DFT results

At the r2SCAN+U+rVV10 level, TlCrBr2F (P4/mmm, tetragonal) shows a magnitude of ms(Cr) with SOC of 3.06 Bohr magnetons.

According to DFT-r2SCAN, Y3RhIr2Zn2In (Amm2) has an enthalpy of formation of -0.76 eV atom⁻¹.